Simulation summary

In2ZrSe3 in P2_1/m, No. 11 | PET-OMAD-S (machine-learned potential) (remark: doubtful: it includes the strain energy of another functional's geometry) | formation enthalpy: -0.80 eV per atom
La2Cu2GeSn in P-6m2 | vdW-DF3-opt1 (remark: doubtful: it includes the strain energy of another functional's geometry) | formation enthalpy: -0.63 eV per atom
V3Cr3W2 in C2 | r²SCAN (remark: doubtful: the reference from which the result counts may be unsound) | formation enthalpy: 0.06 eV per atom
Fe2Pt4Ni3 in C2/m, No. 12 | PET-OMat-S (machine-learned potential) | formation enthalpy: -0.18 eV per atom
HfSn2SiO8 in Immm | PBEsol | formation enthalpy: -2.40 eV per atom
Cu2SiS2Se in Imm2, No. 44 | mBEEF (remark: doubtful: it includes the strain energy of another functional's geometry) | formation enthalpy: -0.43 eV per atom
LaPdSb2 in P4/nmm | r²SCAN (remark: doubtful: it includes the strain energy of another functional's geometry) | formation enthalpy: -0.98 eV per atom
ordered Sr0.5Ca1.5AuO2Cl in Pm, No. 6 | r²SCAN | formation enthalpy: -2.35 eV per atom
Y4CSeS2 in P2/m, No. 10 | r²SCAN+SOC (remark: doubtful: it includes the strain energy of another functional's geometry) | formation enthalpy: -1.89 eV per atom
Y2Pd2Au in P4/mbm, No. 127 | LDA (remark: doubtful: it includes the strain energy of another functional's geometry) | formation enthalpy: -0.87 eV per atom
YNiZn4 in P-6m2, No. 187 | PBEsol | formation enthalpy: -0.37 eV per atom
CaNiPd3Ga6 in P-6m2, No. 187 | r²SCAN+rVV10 (remark: doubtful: it includes the strain energy of another functional's geometry) | formation enthalpy: -0.58 eV per atom
Ag2CdSnTe2SSe in P1 | PBEsol | formation enthalpy: -0.23 eV per atom
YSc2Hf3Ir6 in Immm, No. 71 | MACE-MPA-0 (machine-learned potential) | formation enthalpy: -0.92 eV per atom
ordered Sn0.75Ge0.25Se in P2/c, No. 13 | r²SCAN (remark: doubtful: it includes the strain energy of another functional's geometry) | formation enthalpy: -0.33 eV per atom
CsKTl2Se4 in I422 | PBEsol | formation enthalpy: -0.63 eV per atom
Ti2Ni in Fd-3m, No. 227 | SevenNet-0 (machine-learned potential) | formation enthalpy: -0.33 eV per atom [experimental value: formation enthalpy = -20 kcal/mol (298 K)]
ordered In0.2Ga0.8P in R3m, No. 160 | r²SCAN | formation enthalpy: -0.47 eV per atom
Ca2LaInSe2S2 in P2/m, No. 10 | r²SCAN | formation enthalpy: -1.91 eV per atom
ordered CdSnP0.5Sb1.5 in C2, No. 5 | SevenNet-0 (machine-learned potential) | formation enthalpy: -0.05 eV per atom
Au4InSn2 in Pbam, No. 55 | HSE06 (remark: doubtful: it includes the strain energy of another functional's geometry) | formation enthalpy: -0.06 eV per atom
Pt5AgZn6 in Cmmm, No. 65 | WC (remark: doubtful: it includes the strain energy of another functional's geometry) | formation enthalpy: -0.48 eV per atom
ScSeS in P-1, No. 2 | PBEsol | formation enthalpy: -1.55 eV per atom
NaIBr2 in P63/mmc | PBEsol | formation enthalpy: -0.98 eV per atom
Sr2Ag2Ga in C2/c, No. 15 | optB88-vdW (remark: doubtful: it includes the strain energy of another functional's geometry) | formation enthalpy: -0.43 eV per atom
Ni3Sn2Sb in Cmcm, No. 63 | LDA (remark: doubtful: it includes the strain energy of another functional's geometry) | formation enthalpy: -0.21 eV per atom
Ga3Al2N2P3 in Cm, No. 8 | PET-OMAD-S (machine-learned potential) | formation enthalpy: -0.50 eV per atom
AlPS4 in C2/m, No. 12, sheet, 1-layer | BLYP+D3 (remark: doubtful: it includes the strain energy of another functional's geometry) | formation enthalpy: -0.65 eV per atom
ordered HfSi0.5Ge0.5O4 in I-4m2, No. 119 | optB88-vdW | formation enthalpy: -3.14 eV per atom
La2TeS2 in Fddd, No. 70 | HSE06 | formation enthalpy: -2.18 eV per atom
MgRuRhSi in F-43m, No. 216 | HSE06 (remark: doubtful: it includes the strain energy of another functional's geometry) | formation enthalpy: -0.79 eV per atom
K8NaLi3P4 in Imm2 | LDA (remark: doubtful: it includes the strain energy of another functional's geometry) | formation enthalpy: -0.43 eV per atom